At the harmonic transition-state theory on RPBE//rev-vdW-DF2 level, Si$_2$Cl$_6$(ads) → 2 SiCl$_3$(ads) on IrSi(011) (Si termination, cell axes b < a < c) (remark: only an estimate, as no saddle converged; the reactant is unbound in this method, so this means little) shows a base-10 logarithm of the forward reaction rate constant in s⁻¹ at 200 °C of 0.4, a base-10 logarithm of the forward reaction rate constant in s⁻¹ at 300 °C of 2.5 and a base-10 logarithm of the forward reaction rate constant in s⁻¹ at 400 °C of 4.0.

At the r²SCAN level, a Zn atom (bonded to 4 O at 1.90 to 2.23 Å) in low-density a-InGaZnO$_4$ model with ρ = 5.24 g·cm⁻³ (undefected host, quenched structure no. 4) (remark: such values missed their lab check; a learned potential made the glass) shows a C_Q (e²qQ/h) of ⁶⁷Zn of 34.6 MHz and a quadrupolar asymmetry parameter η$_Q$ of 0.60.